Calculated properties

At the r²SCAN+U level, PbMn2SnO8 (Cmmm) (temp. 600 K) shows an upper cut-off frequency enclosing 50% of the integrated spectral thermal conductivity κ(ω) of 91 cm^-1 and an upper cut-off frequency enclosing 90% of the integrated spectral thermal conductivity κ(ω) of 313 cm^-1. According to DFT-r2SCAN, MgZrN2 (Pnma) (temp. 600 K) has an upper cut-off frequency enclosing 50% of the integrated spectral thermal conductivity κ(ω) of 79 cm^-1 and an upper cut-off frequency enclosing 90% of the integrated spectral thermal conductivity κ(ω) of 181 cm^-1. At the r²SCAN+rVV10 level, BiSe2 (C2/m) (at 300 K) shows an upper cut-off frequency enclosing 50% of the integrated spectral thermal conductivity κ(ω) of 26 cm^-1 and an upper cut-off frequency enclosing 90% of the integrated spectral thermal conductivity κ(ω) of 71 cm^-1. At the DFT-r2SCAN level, MnIn2AlS6 (C2/c) (at 300 K) shows an upper cut-off frequency enclosing 50% of the integrated spectral thermal conductivity κ(ω) of 30 cm^-1 and an upper cut-off frequency enclosing 90% of the integrated spectral thermal conductivity κ(ω) of 78 cm^-1.